DFT results

r2SCAN+rVV10 predicts that tetragonal P42/nmc Hf0.5Zr0.5O2 co-doped with V on 12.5% of cation sites and N on 6.25% of anion sites (σ = 0, single SQS configuration, Hf14Zr14V4O60N4) (remark: the tetragonal cell is distorted, and is tetragonal only on average) has an effective coordination number of V of 4.0, a mean bond length of V of 1.795 Å, an effective coordination number of Hf of 6.2, a mean bond length of Hf of 2.117 Å, an effective coordination number of Zr of 6.4 and a mean bond length of Zr of 2.141 Å.